Task: estimate the DFT (r2SCAN) result for lithium niobite (LiNbO<sub>2</sub>) (uniaxial [1-100] strain of -3%).
Answer: electron effective mass 1.33 electron masses

Task: estimate the DFT (PBEsol) result for YAlB<sub>2</sub>O<sub>6</sub> (R-3, no. 148).
Answer: electron effective mass 1.40 electron masses

Task: estimate the hybrid DFT (HSE06) result for In<sub>3</sub>Al<sub>3</sub>P<sub>2</sub>As<sub>4</sub> (P3m1, no. 156) (ε<sub>biax</sub> = +1.5% in the (0001) plane, all other strains zero).
Answer: electron effective mass 0.09 electron masses

Task: estimate the vdW-DF-cx result for Mg2HgZnS4 (I-42m).
Answer: electron effective mass 0.19 electron masses

Q: What does DFT-LDA give for AgC<sub>6</sub>F<sub>5</sub> (Cmcm, no. 63) (shear strain of +1.12% between the [001] and [100] directions)?
A: The electron effective mass is 1.43 electron masses.

Task: estimate the rVV10 result for C<sub>14</sub>H<sub>12</sub>N<sub>2</sub>O<sub>4</sub> (P-1, no. 2) (at 1.5 GPa) (remark: doubtful: two programs disagree under rVV10).
Answer: electron effective mass 2.51 electron masses

Q: What does DFT (r2SCAN) give for ordered Al<sub>0.5</sub>Ga<sub>1.5</sub>Se<sub>2</sub>Te (Cm, no. 8)?
A: The electron effective mass is 0.20 electron masses.

Q: What does hybrid DFT (HSE06) give for CsBrCl<sub>2</sub> (P6<sub>3</sub>/mmc, no. 194) (ε<sub>biax</sub> = +3% in the (0001) plane, all other strains zero)?
A: The electron effective mass is 1.40 electron masses.

Q: What does r²SCAN+rVV10 give for SnClI (Pnma, no. 62)?
A: The electron effective mass is 0.48 electron masses.

Task: estimate the DFT (r2SCAN) result for ZnAl<sub>2</sub>SnO<sub>6</sub> (R3, no. 146) (R3 ordered phase, 77% dissimilar pairs).
Answer: electron effective mass 0.34 electron masses

Q: What does DFT-LDA give for Mg<sub>2</sub>RuH<sub>6</sub> (Fm-3m, no. 225)?
A: The electron effective mass is 0.68 electron masses.

Q: What does MS-PBEl give for C<sub>24</sub>H<sub>16</sub>F<sub>4</sub>I<sub>2</sub>N<sub>2</sub> (P-1, no. 2) (uniaxial [010] strain of +1.2%) (remark: doubtful: the k-points may have missed a band edge, or a crossing of bands)?
A: The electron effective mass is 7.55 electron masses.